Calculated properties

Compound & Space group & Theory & Formation energy per atom [eV atom⁻¹] & observed \\
\hline
BaSr$_5$O$_6$ & C2/m, no. 12 & r²SCAN & -2.9 & - \\
VMoReN3 & R-3m & r²SCAN & -0.7 & - \\
KCa$_3$Ni$_3$Ru$_6$P$_9$ & Fmmm, no. 69 & r²SCAN & -0.9 & - \\
CaTiV$_2$O$_7$ & Pnma, no. 62 & r²SCAN+U & -2.9 & - \\
Ti$_4$WC$_4$N & R-3m, no. 166 & r²SCAN & -1.0 & - \\
InGa3Te4 & R3m & r²SCAN+rVV10 & -0.4 & - \\
PdAs2 & Pnnm & r²SCAN+rVV10 & -0.3 & - \\
Ti4GaAs & P-6m2 & r²SCAN & -0.6 & - \\
Mn3Nb7O14 & Cmcm & r²SCAN & -2.5 & - \\
Ca$_4$La$_4$IrPd$_{31}$Al$_8$ & Pmmm, no. 47 & r²SCAN & -0.8 & - \\
Cu$_3$B$_2$O$_6$ & Cmmm, no. 65 & r²SCAN+U+rVV10 & -1.6 & - \\
normal spinel magnesium aluminium oxide & - & r²SCAN & -3.3 & formation enthalpy -2300.3 kJ/mol (spinel, 298 K, internally consistent dataset, optimised value) \\
Ag$_3$Au$_2$Zn$_2$ & R-3m, no. 166 & r²SCAN & -0.1 & - \\
Zn$_4$Be$_2$As$_3$N$_9$ & P2$_1$, no. 4 & HSE & -0.2 & - \\
Li$_{11}$Ti$_{24}$N$_{36}$ & Pmmm, no. 47 & GGA-PBEsol & -1.5 & - \\
calcium orthosilicate (Ca$_2$SiO$_4$) & R-3, no. 148 & r²SCAN & -3.2 & Ca2SiO4 (β, P21/c): formation enthalpy -2310 kJ/mol (298 K) \\